Calculated properties

Task: estimate the rev-vdW-DF2 result for WF₃(a) → WF₂(a) + F(a) on the Si-terminated (112) face of the tetragonal polymorph of WSi₂ (remark: further bonds break past the saddle).
Answer: W-F distance in the transition state (breaking bond) 2.59 Å, magnitude of the transition state's imaginary frequency (rigid slab) 110 cm-1, net Bader charge on the adsorbate in the transition state -1.25 e and zero-point correction to the forward barrier -0.01 eV